First-principles data

zinc manganese sulfide (Zn2MnS3) (space group Cc) (at 300 K) was studied in r²SCAN, where its lattice thermal conductivity (a) equals 23 W/(m K), its lattice thermal conductivity (b) equals 21 W/(m K) and its lattice thermal conductivity (c) equals 22 W/(m K). BaAlGeH (space group P3m1) (at 600 K) was studied in r²SCAN, where its lattice thermal conductivity (a) equals 4.3 W/(m K), its lattice thermal conductivity (b) equals 4.3 W/(m K) and its lattice thermal conductivity (c) equals 3.0 W/(m K). norbergite-type Fe3BO6 (at 300 K) was studied in r2SCAN+U, where its lattice thermal conductivity equals 6.9 W/(m K), its isotopically pure lattice thermal conductivity equals 7.0 W/(m K), its lattice thermal conductivity in 100 nm grains equals 4.7 W/(m K), its lattice thermal diffusivity equals 2.3 mm²/s, its isochoric heat capacity equals 2.96 MJ/(m³ K) and its heat capacity weighted anharmonic linewidth percent of frequency equals 1.7. bismuth copper nickel sulfide (BiCuNiS3) (space group P212121) (at 600 K) was studied in r²SCAN, where its lattice thermal conductivity (a) equals 1.1 W/(m K), its lattice thermal conductivity (b) equals 1.5 W/(m K) and its lattice thermal conductivity (c) equals 0.97 W/(m K). Within r²SCAN, L10 MnGa (space group P4/mmm) (at 600 K) (remark: metallic, and in good metals electrons carry most of the heat; by PBEsol, their part is 37 W/(m K) at 300 K; the lattice part leaves out scattering by electrons, so may be too high) is found to have a lattice thermal conductivity of 6.4 W/(m K), an isotopically pure lattice thermal conductivity of 6.5 W/(m K), a lattice thermal conductivity in 100 nm grains of 5.7 W/(m K), a lattice thermal diffusivity of 2.2 mm²/s, an isochoric heat capacity of 2.89 MJ/(m³ K) and a heat capacity weighted anharmonic linewidth percent of frequency of 2.3. sodium neodymium osmium oxide (NaNd2OsO6) (space group P21/c) (at 600 K) was studied in r²SCAN, where its lattice thermal conductivity (a) equals 1.7 W/(m K), its lattice thermal conductivity (b) equals 1.9 W/(m K) and its lattice thermal conductivity (c) equals 1.5 W/(m K). magnesium niobium nitride (Mg2NbN3) (space group C2/c) (at 300 K) was studied in r²SCAN, where its lattice thermal conductivity equals 20 W/(m K), its isotopically pure lattice thermal conductivity equals 20 W/(m K), its lattice thermal conductivity in 100 nm grains equals 9.9 W/(m K), its lattice thermal diffusivity equals 8.2 mm²/s, its isochoric heat capacity equals 2.43 MJ/(m³ K) and its heat capacity weighted anharmonic linewidth percent of frequency equals 1.3. Within r²SCAN, copper scandium tin sulfide (CuScSnS4) (space group Imma) (at 600 K) is found to have a lattice thermal conductivity (a) of 2.3 W/(m K), a lattice thermal conductivity (b) of 2.3 W/(m K) and a lattice thermal conductivity (c) of 2.2 W/(m K).